First-principles data

Formula & Symmetry & Theory & Result \\
\hline
TiVMoMn & P4mm & DFT (r2SCAN) & number of electrons in occupied 3d states per Ti atom 2.9; DOS-weighted average of E − E_F over occupied Ti 3d states -1.51 eV; number of electrons in occupied 3d states per V atom 3.9; DOS-weighted average of E − E_F over occupied V 3d states -1.70 eV; number of electrons in occupied 4d states per Mo atom 5.5; DOS-weighted average of E − E_F over occupied Mo 4d states -2.02 eV \\
RbPb2YCl8 & P2/m & r²SCAN+rVV10 & number of electrons in occupied 3p states per Cl atom 5.5; band center ε_3p − E_VBM of occupied Cl states -1.67 eV \\
monoclinic GaIn6 & No. 12 & DFT (r2SCAN) & number of electrons in occupied 4p states per Ga atom 1.9; DOS-weighted average of E − E_F over occupied Ga 4p states -3.30 eV \\
U4As3N4 & Amm2 & DFT (r2SCAN) & number of electrons in occupied 6d states per U atom 2.0; DOS-weighted average of E − E_F over occupied U 6d states -4.09 eV; number of electrons in occupied 5f states per U atom 2.8; DOS-weighted average of E − E_F over occupied U 5f states -1.45 eV; number of electrons in occupied 4s states per As atom 1.5; DOS-weighted average of E − E_F over occupied As 4s states -10.76 eV \\
orthorhombic CoMoAs & No. 62 & DFT (r2SCAN) & number of electrons in occupied 4d states per Mo atom 5.5; DOS-weighted average of E − E_F over occupied Mo 4d states -2.93 eV; number of electrons in occupied 3d states per Co atom 7.9; DOS-weighted average of E − E_F over occupied Co 3d states -2.32 eV; number of electrons in occupied 4s states per As atom 1.5; DOS-weighted average of E − E_F over occupied As 4s states -13.19 eV \\
rhombohedral WRu2Ba4O12 & No. 160 & DFT (r2SCAN) & number of electrons in occupied 2p states per O atom 5.0; band center ε_2p − E_VBM of occupied O states -3.20 eV \\
TlAgTeO3 & Iba2 & r²SCAN+rVV10 & number of electrons in occupied 6s states per Tl atom 1.7; band center ε_6s − E_VBM of occupied Tl states -3.30 eV; number of electrons in occupied 6p states per Tl atom 0.8; band center ε_6p − E_VBM of occupied Tl states -3.24 eV; number of electrons in occupied 4d states per Ag atom 9.9; band center ε_4d − E_VBM of occupied Ag states -1.69 eV \\
tetragonal MoSnHfO6 & No. 102 & DFT (r2SCAN) & number of electrons in occupied 5d states per Hf atom 1.6; band center ε_5d − E_VBM of occupied Hf states -5.62 eV; number of electrons in occupied 5s states per Sn atom 0.6; band center ε_5s − E_VBM of occupied Sn states -8.54 eV; number of electrons in occupied 5p states per Sn atom 0.9; band center ε_5p − E_VBM of occupied Sn states -6.40 eV \\
Ba2Ni2Zn7 & P-1 & DFT (r2SCAN) & number of electrons in occupied 5p states per Ba atom 6.0; DOS-weighted average of E − E_F over occupied Ba 5p states -13.97 eV; number of electrons in occupied 3d states per Ni atom 9.1; DOS-weighted average of E − E_F over occupied Ni 3d states -1.83 eV; number of electrons in occupied 3d states per Zn atom 10; DOS-weighted average of E − E_F over occupied Zn 3d states -7.44 eV \\
Na3LaAc2S6 & C2/m & r²SCAN+rVV10 & number of electrons in occupied 3p states per S atom 4.8; band center ε_3p − E_VBM of occupied S states -1.03 eV \\
tetragonal Sn3InNi4Ca2 & No. 115 & DFT (r2SCAN) & number of electrons in occupied 5s states per Sn atom 1.5; DOS-weighted average of E − E_F over occupied Sn 5s states -7.74 eV; number of electrons in occupied 5p states per Sn atom 3.2; DOS-weighted average of E − E_F over occupied Sn 5p states -2.92 eV \\
monoclinic Pt2La3P4 & No. 12 & DFT (r2SCAN) & number of electrons in occupied 5d states per La atom 2.1; DOS-weighted average of E − E_F over occupied La 5d states -3.09 eV; number of electrons in occupied 4f states per La atom 0.2; DOS-weighted average of E − E_F over occupied La 4f states -2.43 eV; number of electrons in occupied 5d states per Pt atom 8.9; DOS-weighted average of E − E_F over occupied Pt 5d states -4.22 eV \\
orthorhombic C3H9N3O2 & No. 19 & r²SCAN+rVV10 & number of electrons in occupied 2p states per N atom 4.0; band center ε_2p − E_VBM of occupied N states -4.79 eV \\
monoclinic Sc4CN & No. 10 & DFT (r2SCAN) & number of electrons in occupied 3d states per Sc atom 1.7; DOS-weighted average of E − E_F over occupied Sc 3d states -2.05 eV; number of electrons in occupied 2p states per C atom 3.5; DOS-weighted average of E − E_F over occupied C 2p states -2.49 eV; number of electrons in occupied 2p states per N atom 4.3; DOS-weighted average of E − E_F over occupied N 2p states -4.10 eV \\
chalcopyrite In0.5Al0.5As & No. 122 & r²SCAN+rVV10 & number of electrons in occupied 5s states per In atom 1.0; band center ε_5s − E_VBM of occupied In states -5.66 eV; number of electrons in occupied 5p states per In atom 1.7; number of electrons in occupied 3p states per Al atom 1.7; number of electrons in occupied 4s states per As atom 1.5; band center ε_4s − E_VBM of occupied As states -10.67 eV \\
orthorhombic Ag3O6Se & No. 36 & DFT (r2SCAN) & number of electrons in occupied 4d states per Ag atom 9.5; DOS-weighted average of E − E_F over occupied Ag 4d states -3.01 eV; number of electrons in occupied 4p states per Se atom 1.4; DOS-weighted average of E − E_F over occupied Se 4p states -6.68 eV; number of electrons in occupied 2p states per O atom 4.9; DOS-weighted average of E − E_F over occupied O 2p states -3.65 eV \\